DFT results

Formula & Symmetry & Theory & Result \\
\hline
C₁₂H₁₄I₆N₂ & P1̄ & r2SCAN meta-GGA & Eg (r2SCAN, no SOC) 1.29 eV \\
LiMo₂O₁₁P₂ & P2₁/m & r2SCAN+U & net magnetization 0.029 T \\
TiScAs₂ & R3̄m & r2SCAN meta-GGA & average Bader charge of Sc 1.63 e; average Bader charge of Ti 1.51 e; average Bader charge of As -1.57 e \\
VNCl4 & P-1 & r2SCAN+U+rVV10 & stiffness coefficient c44 3.9 GPa; stiffness coefficient c55 15.9 GPa; stiffness coefficient c66 7.3 GPa; stiffness coefficient c14 -3.7 GPa; stiffness coefficient c15 1.7 GPa; stiffness coefficient c16 0.6 GPa \\